Computed values

Crystal & Symmetry & System & Method & Computed direct band gap [eV] \\
\hline
Li7NbO6 & R3 & (11-20) biaxial strain, ε = +1% & PBEsol & 4.022 \\